Computed values

a-ZrSiO4, reaction Zr-O + H2O → Zr-OH + H-O of one molecule with one Zr-O bond, single 2.07 Å bond picked for low TS energy, attacked Zr 5-fold coordinated by O, leaving O 3-fold coordinated by Zr with its other bonds at 99° and 155° to this one by PBE0-D3(BJ) on r2SCAN+rVV10 geometries (remark: not checked against measurements; a learned potential made the glass; other bonds change too; the search is unsure in glasses with a metal) -> relative energy ΔE of the reactant complex (free gas + empty glass = 0) -1.28 eV
aqueous cleavage of the Si-O bond of SiF2-O in the ring SiF2O(SiH2O)3 (a cluster model of SiO2) by F⁻, 1 M etchant, 3 more waters treated explicitly, associative channel by ωB97M-V/SMD//B3LYP-D4 (remark: this method missed its lab check) -> electronic energy of the pre-reaction complex with respect to the separated reactants -62.4 kJ/mol, electronic energy of the first transition state (Si-F bond formation) relative to the separated reactants -61.5 kJ/mol, relative electronic energy of the first intermediate (adduct, separated reactants = 0) -100.4 kJ/mol, TS2 electronic energy referenced to the free reactants (Si-O bond-forming step) -77.2 kJ/mol, INT2 (adduct) electronic energy relative to infinitely separated reactants -96.5 kJ/mol, ΔE(TS3) vs. separated reactants (3 H transfers) -49.7 kJ/mol
HfO2 on InGa3Zn2O8 (both amorphous), model's only O atom bonded to two Ga and two In in the amorphous InGa3Zn2O8 in a stack by PBEsol on HSE06 geometries (remark: atoms' shifts narrowly missed their lab check; one small model of the interface) -> O 1s binding energy shift without final-state screening, with zero at the mean line inside the amorphous InGa3Zn2O8 film 0.00 eV
gas-phase abstraction Ru(EtCp)(dmpd) + H → Ru(cyclo[C(CHCH3)CHCHCHCH])(dmpd) + H2, dmpd: 2,4-dimethylpentadienyl by ωB97X-D3(BJ) -> Hirshfeld partial charge on the Ru atom of the first product 0.34 e, length of the new H-H bond in the second product 0.76 angstrom, Mayer bond order of the newly formed hydrogen–hydrogen bond in the second product 1.00